Compound  Space group  Case  Functional  Remark  Result
ligand redistribution HfF₄(g) + Al(C₂H₅)₃(g) → Hf(C₂H₅)F₃(g) + Al(C₂H₅)₂F(g)  -  -  CCSD(T)//ωB97X-D3(BJ)  not checked against measurements  ΔH of reaction at 298 K 9.2 kJ/mol
hydroxylated α-Al₂O₃(0001) surface with 15.3 bridging OH groups per nm²  -  band of the Al-O stretch of OH bonded to two Al (mixed with the motion of the slab's own bonds; one mode per cell) at the reacting site after the step O-H* + SiCl4 → O-SiCl3* + HCl, computational cell 1.4 nm² in area  DFT-PBEsol  not checked against measurements; the product may have lower forms; less sure, as it couples to atoms that were held; rough, from few k-points  absolute IR intensity A per cell (E ∥ surface, both directions summed) 100 km/mol
missing N atom near the interface of a Si₃N₄ film on Si(001)  -  z = 2.1 Å into a-Si₃N₄ (z = 0 at interface 1), bonding neighbors: 3 Si  DFT-HSE06  one site in one model  net spin magnetic moment in charge state 0 1 Bohr magnetons; shortest Si···Si separation across the vacancy, charge state 0 2.40 Å; largest atomic Hirshfeld spin population, on Si, charge state 0 0.42 Bohr magnetons
one H2O molecule on free-standing monolayer 1H-MoS2 with one S vacancy in the upper face  -  -  rev-vdW-DF2 on r2SCAN+rVV10 geometries  r2SCAN+rVV10 missed its lab check on the few such cases measured  adsorption energy (in its physisorption well on the upper side, negative if bound) -0.184 eV
amorphous multicomponent oxide with In, Ga and Zn cations in a mole ratio of 2:3:1  -  Ga atom (bonded to 5 O; 3.56 Å from the defect) at an O vacancy (charge +2; the missing O was bonded to 1 In and 2 Ga; nearest metals In at 2.1 Å, Ga at 2.3 Å, Ga at 2.5 Å, Ga at 2.6 Å and Ga at 3.5 Å)  DFT-r2SCAN  such values missed their lab check; a learned potential made the glass  ⁷¹Ga NMR quadrupolar coupling parameter C_Q 14.5 MHz; asymmetry η_Q of the quadrupole coupling tensor 0.71
addition reaction WOF₄ + HI → W(OH)F₄I in the gas phase  -  -  transition-state theory with Eckart tunneling on PBE0-D3(BJ)//ωB97X-D3(BJ)  not checked against measurements; may be far slower at low pressure  log10 of the bimolecular rate constant in cm³/(molecule·s) at 100 °C (high-pressure limit) -24.9; log10 of the bimolecular rate constant in cm³/(molecule·s) at 200 °C (high-pressure limit) -22.5; log10 of the bimolecular rate constant in cm³/(molecule·s) at 300 °C (high-pressure limit) -20.8; log10 of the bimolecular rate constant in cm³/(molecule·s) at 400 °C (high-pressure limit) -19.6
Si(110) with an overlayer of SiO₂ (model 2)  -  O atom (bonded to 2 Si at 1.64 Å with an angle of 128°; 3.6 Å from the defect's centre; 3.1 Å into the amorphous SiO2 from the interface) at a Si dangling bond (backed by three O) (charge 0; spin moment 1 μB; 3.5 Å into the amorphous SiO2 from the interface) in a stack  PBEsol ΔSCF on HSE06 geometries  atoms' shifts narrowly missed their lab check; one small model of the interface  ΔE_B^initial(O 1s) vs. the same atom without the defect 0.01 eV; final-state component of the O 1s CLS vs. the same atom in the defect-free cell -0.01 eV
the gas-phase reaction RhI → Rh + I  -  -  ωB97M(2)//PBE0-D3(BJ)  not checked against measurements; spin-orbit coupling is treated only roughly; a ground state's spin is unsure  BDE at 298 K 285.4 kJ/mol
OH-terminated hexagonal La₂O₃(0001) at a coverage of 10.0 OH nm⁻²  -  reaction HfCl4 → HfCl3* + Cl*, 1.20 nm² of surface per supercell  r2SCAN+rVV10  other bonds change too; the slab has a lower form; the surface has many forms, and lower ones may exist  Hf–O separation at the saddle point for the bond that forms 2.08 Å; Cl–La separation at the saddle point for the bond that forms 4.55 Å; Hf–Cl separation at the saddle point for the bond that breaks 3.61 Å; lower bound on the saddle-point imaginary frequency 27 cm-1; ZPE(TS) − ZPE(separated reactants) 0.06 eV
clean (111) surface of copper  -  reaction Ru(dmbd)(CO)3 → Ru(dmbd)(CO)2* + CO* (Ru(dmbd)(CO)3 = tricarbonyl(2,3-dimethylbutadiene)ruthenium) at a full inhibitor layer of acetylacetone (enol) (bound by Hacac → C5H7O2* + ½ H2; 2.7 per nm²), less one molecule per cell,, 10 Pa gas pressure, 1.48 nm² cell  transition-state theory on optB88-vdW//r2SCAN+rVV10  not checked against measurements; from a constrained structure, not a true saddle; the inhibitors move aside, over an unknown barrier; with estimated vibrations  k_B T² d ln k/dT for the reaction from the adsorbed state at 250 °C 0.63 eV; log10(k/s⁻¹) from the adsorbed state at 250 °C 5.0; lg(k_rev/s⁻¹), T = 250 °C 7.8; log10(r_fwd / s⁻¹) per site at 250 °C, reverse reaction neglected 0.7
one Ca atom on free-standing graphene with a six-atom hole (one ring) whose 6 rim atoms are replaced by O  -  where it lands, in a periodic sheet of 66 atoms  r2SCAN+rVV10  -  work function on the side with the atom 3.23 eV
ferroelectric LiNbO3  R3c  As on O's site  DD-RSH-CAM  this method missed its lab check  E(3+/1+) - E_VBM 4.32 eV; E_CBM - E(3+/1+) 1.98 eV; E(1+/1−) - E_VBM 4.73 eV; E_CBM - E(1+/1−) 1.57 eV
one hafnium atom incorporated on the titanium sublattice of Al₃Ti at 4.0 Å below the aluminum-terminated (110) face  -  -  rev-vdW-DF2  this method missed its lab check on pure metals; run without spin, though it may be magnetic  substitution energy of Hf for Ti relative to bulk Hf and bulk Ti 0.12 eV
Mo/Si-terminated tetragonal MoSi₂(110) surface with an adsorbed PF₃ layer  -  slab area 1.25 × 10⁻¹⁴ cm² per cell  harmonic free energies on rev-vdW-DF2  not checked against measurements; rough, and ignores reactions; a lower bound, as no denser layer was counted  equilibrium coverage at 200 °C and 10 Pa PF₃ 5.6 per nm²
bare (100)-oriented silicon surface with asymmetric dimers in a primitive (2×2) pattern  -  surface Si atom (bonded to 3 Si, and to N of the adsorbate; 0.5 Å below the adsorbate-free surface's top heavy atom) beside intact adsorbed MeNH2, surface concentration Γ = 0.85 nm⁻²  PBEsol ΔSCF on r2SCAN+rVV10 geometries  -  Si 2p3/2 XPS peak position on a binding-energy scale zeroed at the adsorbate-free surface's vacuum level and calibrated with one measured line 105.02 eV; binding energy offset of the silicon 2p3/2 photoemission peak from the substrate's own peak 0.68 eV
ditungsten nitride  I4₁/amd  W lattice sites left vacant at random, c = 6.2/100 per lattice site, or 9% relative to W sites only, static ions, directional average  r2SCAN + Kubo-Greenwood on PBEsol geometries  not checked against measurements  ρ_0 137 μΩ cm; ratio of residual resistivity ρ_0 to defect content 22 μΩ cm per % of sites
atomic C coadsorbed with 4.0 preadsorbed CO per nm² on Rh(111)  -  slab area 1.01 × 10⁻¹⁴ cm² per cell  optB88-vdW//rev-vdW-DF2  the same calculation in rev-vdW-DF2 missed its lab check on clean surfaces  E_f (vs. CH₄(g), H₂(g)) 1.63 eV; change in adsorption energy relative to the clean surface (positive = weaker binding) 0.16 eV
wurtzite AlN alloyed with Ca and Ti at 16.7% and 16.7% of the cation sites, respectively  -  (0001) growth plane, +1% biaxial strain, disorder represented by a single quasi-random Al₃₂Ca₈Ti₈N₄₈ supercell  DFT (LDA)  not checked against measurements  a lattice parameter 3.261 Å; cell length c 4.986 Å
amorphous multicomponent oxide with In, Ga and Zn cations in a mole ratio of 1:1:4  -  Zn atom (bonded to 4 O at 1.91 to 2.07 Å), no defects, quench #4  DFT-r2SCAN  such values missed their lab check; a learned potential made the glass  C_Q (e²qQ/h) of ⁶⁷Zn 24.0 MHz; asymmetry η_Q of the quadrupole coupling tensor 0.31
the aqueous equilibrium [Cu(H2O)6]²⁺ + NCS⁻ ⇌ [Cu(NCS)(H2O)5]⁺ + H2O  -  ligand, in any protonation state: thiocyanate  ωB97M-V/SMD//B3LYP-D4 with no outer waters  this method missed its lab check; the method's mean absolute error on like measurements is 8.1 log units  log K for binding at 25 °C 7.8; standard Gibbs free energy of reaction at 25 °C -44.5 kJ/mol
amorphous InGaZnO4 of low density (5.24 g/cm³)  -  O atom (bonded to 2 In and 1 Ga; 3.53 Å from the defect) at interstitial H (charge +1; as a hydroxyl; nearest metals Ga at 2.4 Å, In at 2.6 Å, Zn at 3.2 Å, Zn at 3.4 Å and Ga at 3.8 Å)  DFT-r2SCAN  such values missed their lab check; a learned potential made the glass; the structure isn't a minimum in HSE06  nuclear quadrupole coupling constant C_Q of ¹⁷O 4.61 MHz; asymmetry η_Q of the quadrupole coupling tensor 0.88
the reaction CHNH* → CNH* + H* on Si-terminated HfSi(210) (axes b < c < a)  -  -  harmonic transition-state theory on optB88-vdW//rev-vdW-DF2  the same calculation in rev-vdW-DF2 missed its lab check on barriers  log10(k_1/s⁻¹), forward step, T = 200 °C 5.8; log10(k_1/s⁻¹), forward step, T = 300 °C 7.2; log10(k_1/s⁻¹), forward step, T = 400 °C 8.2; log10 of the reverse rate constant in s⁻¹ at 300 °C, per site at unit coverages 9.6
the gas-phase dissociative ionization e⁻ + BH2(CO) → BH2⁺ + CO + 2 e⁻  -  -  r2SCAN-D4//ωB97X-D3(BJ)  not checked against measurements  thermodynamic threshold energy at 0 K 11.15 eV
hydroxylated monoclinic ZrO₂(1̄11) with 4.5 μ-OH per nm², after adsorbing 4.5 HF/nm²  -  periodic surface cell, 1.33 nm² in area  HSE06//r2SCAN+rVV10  a rebuilt layer, which a real surface needn't reach  highest occupied state of the slab relative to the vacuum level -7.98 eV; conduction band minimum of the slab relative to vacuum -2.45 eV
regular Zn-O bond near the a-SiO₂/a-InGaZnO₄ interface  -  0.6 Å into the amorphous SiO2 from interface 1, total charge 0, reaction: Zn-O + H2O → Zn-OH + H-O  r2SCAN+rVV10  one path at one site in one model; the bonds that change differ from those named; not checked against measurements  energy change from the isolated neutral site and gaseous H₂O to the initial state -0.52 eV; energy at the top of the minimum-energy path relative to the unreacted neutral site and isolated H₂O 1.41 eV; final-state energy relative to the isolated neutral site and gas-phase H₂O 1.14 eV
amorphous multicomponent oxide with In, Ga and Zn cations in a mole ratio of 2:1:1  -  O atom (bonded to 1 In and 3 Zn; 3.90 Å from the defect) at interstitial H (charge -1; as a hydroxyl; nearest metals Ga at 2.3 Å, Ga at 2.4 Å, Zn at 2.6 Å, Zn at 2.6 Å and Zn at 2.6 Å)  DFT-r2SCAN  not checked against measurements; a learned potential made the glass; it may ionize in a larger cell; metals trap two of the electrons, and in HSE06 such forms are almost never as stable as charge +1; without the cell's charged background, about 0.2 eV higher per unit of positive charge; with the core hole its sign may differ  O 1s binding energy shift in the initial-state approximation, relative to the O mean in the pristine film 0.37 eV; change in the atom's initial-state O 1s binding energy on introducing the defect -0.14 eV
bare Mo(110) versus amorphous SiO2 with 4.1 F per nm²  -  initial uptake of MoCl5 after the inhibitor aniline (100 Pa; a layer with a one-molecule gap in each cell wherever it stays), at 10 Pa precursor  transition-state theory on optB88-vdW//r2SCAN+rVV10 (no better than guessing on published processes)  r2SCAN+rVV10 missed its lab check on sticking probabilities; first steps on ideal surfaces, not a film's selectivity; one patch of a glass that a learned potential made; the limits are for a further step that takes 1 s or no time; the slab has a lower form; this approach missed its lab check on selectivity; uptake on Mo(110) may be too high  lower limit of log10 of the uptake rate on Mo(110) over that on fluorinated SiO2 (250 °C) 9.8; lower limit of log10 of the uptake rate on Mo(110) over that on fluorinated SiO2 (400 °C) 8.8; lower limit of log10 of the uptake rate on Mo(110) over that on fluorinated SiO2 (550 °C) 8.0; upper limit of log10 of the uptake rate on Mo(110) over that on fluorinated SiO2 (250 °C) 13.0; upper limit of log10 of the uptake rate on Mo(110) over that on fluorinated SiO2 (400 °C) 14.1; upper limit of log10 of the uptake rate on Mo(110) over that on fluorinated SiO2 (550 °C) 14.9
isolated Zn⁰–Sr⁰ atom pair  -  lowest potential curve found, separated-atom asymptote set to zero  scalar-relativistic r2SCAN  not checked against measurements  two-body interaction energy at 1.2 Å separation 55.63 eV; two-body interaction energy at 1.3 Å separation 37.66 eV; two-body interaction energy at 1.4 Å separation 25.92 eV; two-body interaction energy at 1.5 Å separation 18.19 eV; two-body interaction energy at 1.6 Å separation 13.05 eV; two-body interaction energy at 1.8 Å separation 7.180 eV
reactant complex of the gas-phase ligand exchange Pt(MeCp)(CH3)3 + AlCl3 → Pt(MeCp)(CH3)2Cl + Al(CH3)Cl2  -  singlet state  ωB97X-D3(BJ)  -  S_rel (298 K, 1 bar, separated reactants as zero) -196.1 J/(mol K); H···Al separation in the shorter of the additional bonds joining the reactants 2.01 Å; H–Al Mayer bond order (shorter extra bond linking the reactants) 0.15; d(H–Al) of the longer extra bond linking the two reactants 2.02 Å; H–Al Mayer bond order (longer extra bond linking the reactants) 0.16; Hirshfeld fragment charge (first reactant) 0.24 e
SiMe2(NMe2)2 adsorbed on Ru(0001), with a quarter layer of O in hcp hollows (2×2)  -  coverage 0.99 per nm², intact  r2SCAN+rVV10  -  Bader net charge on the adsorbed molecule or its fragments 0.26 e; adsorbate-induced work function change -1.40 eV
the gas-phase dissociation Ti(NHMe)4 → Ti(NHMe)3 + NHMe  -  -  r2SCAN-D4//ωB97X-D3(BJ)  not checked against measurements  energy required to break the bond at T = 0 K 3.44 eV
4H-silicon carbide  P6₃mc  Sn_C, at the 2b Wyckoff position with 4 Si nearest neighbours, average distance 1.88 Å  DFT-HSE06  the host's gap may be too narrow  E(2+/1+) - E_VBM 0.41 eV; E_CBM - E(2+/1+) 2.73 eV; E(1+/0) - E_VBM 0.90 eV; donor ionization energy (1+/0) 2.24 eV